First-principles data

Q: What does r2SCAN+rVV10 give for the reaction Na-O + H2O → Na-OH + H-O of one molecule with one Na-O bond in amorphous Na2Si2O5 (at one 2.33 Å bond picked as typical, with the attacked Na bonded to 5 O, and the leaving O to 1 Si and 3 Na at angles of 94°, 101° and 113° to the bond, at the transition state) (remark: a learned potential made the glass; other bonds change too; the attacked bond doesn't fully break)?
A: The Bader charge of the attacked Na is 0.86 e, the Bader charge of the leaving O is -1.49 e, the Bader charge of the molecule's O is -1.40 e and the Bader charge of the transferred H is 0.66 e.